First-principles data

| Crystal | Symmetry | System | Theory | Remark | E<sub>surf</sub> [J/m^2] |
|---|---|---|---|---|---|
| Tl<sub>2</sub>CaBr<sub>4</sub> | C2/m | (001) face, 15.8 Å thick film | r²SCAN | - | 0.09 |
| Na5Cl4Br | C2/m | (010) surface, 6.0 Å film | MACE-MPA-0 (machine-learned potential) | - | 0.37 |
| MgIrP | P21/c | (010) surface, 10.3 Å film | LDA | doubtful: it includes the strain energy of another functional's geometry | 1.77 |
| Zn<sub>6</sub>AuPd<sub>2</sub> | P-62m | (10-10) face, 19.1 Å thick film | r²SCAN | - | 1.24 |
| MgTiAuAg | F-43m | (110) surface, 9.1 Å film | EAM (force field) | - | 0.88 |
| NiPd<sub>2</sub>Pt<sub>2</sub>Fe<sub>4</sub> | C2/m | (100) face, 5.4 Å thick film | r²SCAN | - | 2.00 |
| Ru<sub>3</sub>GeSi<sub>2</sub> | P4/mmm | (110) face, 6.2 Å thick film | HSE06 | doubtful: it includes the strain energy of another functional's geometry | 1.79 |
| Al<sub>4</sub>MgSr | P6/mmm | (10-10) face, 8.0 Å thick film | PBEsol | - | 1.07 |
| In<sub>5</sub>AsSb<sub>4</sub> | I-4 | (100) face, 10.2 Å thick film | WC | doubtful: it includes the strain energy of another functional's geometry | 0.57 |
| RhAg8 | I4/mmm | (110) surface, 12.0 Å film | MACE-MPA-0 (machine-learned potential) | - | 0.80 |
| InYSe<sub>2</sub> | R3m | (11-20) face, 8.1 Å thick film | MACE-MPA-0 (machine-learned potential) | - | 0.51 |
| ScTaCo2Bi2 | Pmn21 | (100) surface, 8.6 Å film | SG4 | doubtful: it includes the strain energy of another functional's geometry | 1.68 |
| ZrTa4C5 | I4/mmm | (001) surface, 11.2 Å film | r²SCAN | - | 1.80 |
| half-Heusler PtLuSb | F-43m | (110) face, 13.7 Å thick film | r²SCAN | doubtful: it includes the strain energy of another functional's geometry | 1.30 |
| In<sub>5</sub>NiPd<sub>4</sub> | P4/mmm | (101) face, 12.6 Å thick film | HISS | doubtful: it includes the strain energy of another functional's geometry | 1.40 |
| Ga<sub>5</sub>YLa<sub>4</sub> | P4/mmm | (101) face, 3.6 Å thick film | r²SCAN | - | 1.12 |
| GaInAsSb | P4mm | (110) face, 10.8 Å thick film | TM | doubtful: it includes the strain energy of another functional's geometry | 0.32 |
| CuIr | P4/nmm | (001) face, 14.0 Å thick film | HSE06 | doubtful: it includes the strain energy of another functional's geometry | 4.05 |
| Cu<sub>3</sub>NiLa<sub>3</sub> | C2/m | (100) face, 10.0 Å thick film | r²SCAN | - | 1.11 |
| Au<sub>3</sub>Co<sub>2</sub>Ti<sub>3</sub> | P-62m | (10-10) face, 17.6 Å thick film | HSEsol | doubtful: it includes the strain energy of another functional's geometry | 2.76 |
| hexagonal SnNi<sub>3</sub> | - | (10-10) face, 9.1 Å thick film | HSE06 | doubtful: it includes the strain energy of another functional's geometry | 1.53 |
| Ni<sub>2</sub>PtCo<sub>3</sub> | P3m1 | (11-20) face, 3.8 Å thick film | r²SCAN | - | 2.21 |
| IrZr<sub>2</sub>P | P2<sub>1</sub>/m | (010) face, 3.8 Å thick film | r²SCAN | - | 1.93 |
| PtRh<sub>3</sub> | P4/mmm | (110) face, 7.6 Å thick film | r²SCAN+rVV10 | doubtful: it includes the strain energy of another functional's geometry | 2.88 |
| CaScAu4 | P4/mmm | (101) surface, 13.3 Å film | TM | doubtful: it includes the strain energy of another functional's geometry | 1.44 |
| Ru | R-3m | (0001) face, 10.7 Å thick film | HSE06 | doubtful: it includes the strain energy of another functional's geometry | 2.82 |
| AlGa<sub>4</sub>Co<sub>5</sub> | P4/mmm | (110) face, 6.0 Å thick film | PET-OMat-S (machine-learned potential) | - | 1.50 |
| Bi<sub>2</sub>SbTe | R-3m | (10-10) face, 8.0 Å thick film | PBEsol | - | 0.38 |
| NbScP | Pnma | (010) face, 10.6 Å thick film | PBEsol | - | 2.28 |
| Zn<sub>2</sub>AgAu<sub>2</sub>Sr | P-3m1 | (11-20) face, 8.9 Å thick film | PBEsol | - | 0.96 |
| InNbTa | I4mm | (100) face, 8.7 Å thick film | PET-OMAD-S (machine-learned potential) | - | 2.20 |
| Ca2AlGeAs | P21/m | (010) surface, 12.7 Å film | r²SCAN+rVV10 | - | 1.01 |